Computed values

| formula | symmetry | system | theory | remark | result |
|---|---|---|---|---|---|
| monoclinic zirconia | - | vanadium substitutional on Zr, charge +2, spin 1/2, about C1 symmetry, nucleus: Zr with 7 O at 2.03 to 2.23 Å, 2.22 Å from the atom with the most spin | DD-PBE0 on HSE06 geometries | a lower, rearranged state exists | net spin on the atom (in its Voronoi cell) -0.011 electrons |
| monoclinic hafnium oxide | - | Br_O, charge 0, spin 1/2, on the O site with 3 Hf at a mean 2.08 Å, about C1 symmetry, nucleus: Hf with 7 O at 2.04 to 2.28 Å, 3.05 Å from the atom with the most spin | DD-PBE0 on HSE06 geometries | - | net spin on the atom (in its Voronoi cell) 0.175 electrons |
| 4H-silicon carbide | - | Ti_Si–Si_C center, 4H polytype, charge +3, spin 1/2, on the quasi-cubic site of C and the quasi-cubic site of Si, about Cs symmetry, nucleus: Si with 3 C at 1.87 to 1.91 Å, 2.65 Å from the atom with the most spin, mean of 2 alike | r2SCAN on HSE06 geometries | the ground state is unsure | net spin on the atom (in its Voronoi cell) 0.104 electrons |
| HZO | Pc, monoclinic | Ta_Hf–Al_Hf center, polar orthorhombic phase, Hf and Zr in alternate (001) planes, charge -1, spin 1/2, about C1 symmetry, nucleus: Ta with 7 O at 1.97 to 2.34 Å, part of the defect and with the most spin | DFT-HSE06 | - | net spin on the atom (in its Voronoi cell) 0.695 electrons; net s spin on the atom (in its PAW sphere) 0.084 electrons; net p spin on the atom (in its PAW sphere) 0.001 electrons; net d spin on the atom (in its PAW sphere) 0.690 electrons; net f spin on the atom (in its PAW sphere) 0.001 electrons |
| silicon-I | - | Crᵢ–Zn_Si center, charge -1, spin 5/2, about C3v symmetry, nucleus: Si with 4 Si at 2.32 to 2.36 Å, 4.83 Å from the atom with the most spin, mean of 3 alike | DD-PBE0 on HSE06 geometries | - | net spin on the atom (in its Voronoi cell) 0.025 electrons |
| wurtzite aluminum nitride | - | Sc_Al–Ca_Al center, charge +1, spin 1, about Cs symmetry, nucleus: Sc with 4 N at 2.02 to 2.08 Å, part of the defect, 4.7 Å from the atom with the most spin | r2SCAN on HSE06 geometries | - | net spin on the atom (in its Voronoi cell) 0.001 electrons |
| alpha-quartz silica | - | Hᵢ–S_O center, charge 0, spin 1/2, about C1 symmetry, nucleus: Si with 3 O at 1.60 to 1.61 Å and 1 S at 2.09 Å, 2.64 Å from the atom with the most spin | DFT-HSE06 | this charge is never the stable one | net spin on the atom (in its Voronoi cell) 0.002 electrons; net s spin on the atom (in its PAW sphere) 0.001 electrons; net p spin on the atom (in its PAW sphere) 0.001 electrons |
| hafnium silicate | I4₁/amd, tetragonal | Mn_Hf, charge 0, spin 3/2, about C2v symmetry, nucleus: Mn with 6 O at 1.91 to 2.11 Å, part of the defect and with the most spin | DFT-HSE06 | - | net spin on the atom (in its Voronoi cell) 3.144 electrons; net s spin on the atom (in its PAW sphere) 0.018 electrons; net p spin on the atom (in its PAW sphere) 0.029 electrons; net d spin on the atom (in its PAW sphere) 3.090 electrons |
| zinc-blende gallium phosphide | - | Si_P, charge 0, spin 1/2, about Cs symmetry, nucleus: P with 4 Ga at 2.36 to 2.39 Å, 3.82 Å from the atom with the most spin, mean of 2 alike | PBEsol on HSE06 geometries | probably depends on the cell's size; sensitive to the k-mesh | net spin on the atom (in its Voronoi cell) 0.039 electrons |
| zinc-blende indium phosphide | - | v_P–Si_In center, charge +1, spin 1/2, about Cs symmetry, nucleus: P with 4 In at 2.55 to 2.57 Å, 6.27 Å from the atom with the most spin | DFT-HSE06 | - | net spin on the atom (in its Voronoi cell) 0.018 electrons; net s spin on the atom (in its PAW sphere) 0.002 electrons; net p spin on the atom (in its PAW sphere) 0.009 electrons |
| beta-silicon nitride | P6₃/m, hexagonal | Rh_Si, charge -2, spin 3/2, about Cs symmetry, nucleus: Si with 4 N at 1.64 to 1.76 Å, 3.08 Å from the atom with the most spin, mean of 2 alike | DD-PBE0 on HSE06 geometries | - | net spin on the atom (in its Voronoi cell) 0.014 electrons |
| bixbyite indium oxide | Ia3̄, cubic | Mo_In–Mg_In center, charge +1, spin 1/2, on the In site with 6 O at a mean 2.18 Å and the In site with 6 O at a mean 2.19 Å, about C1 symmetry, nucleus: Mo with 6 O at 1.81 to 2.20 Å, part of the defect and with the most spin | DFT-HSE06 | - | net spin on the atom (in its Voronoi cell) 0.819 electrons; net s spin on the atom (in its PAW sphere) 0.004 electrons; net d spin on the atom (in its PAW sphere) 0.758 electrons; net f spin on the atom (in its PAW sphere) 0.001 electrons |